{"compound": "W3MoTe2Se4S2", "space_group": "P3m1", "method": "r²SCAN+rVV10", "density of states at the Fermi energy including spin-orbit interaction [per eV per atom]": 0.03}
{"compound": "Ba3IrN3", "space_group": "P63/m", "method": "r²SCAN", "density of states at the Fermi energy including spin-orbit interaction [per eV per atom]": 0.33}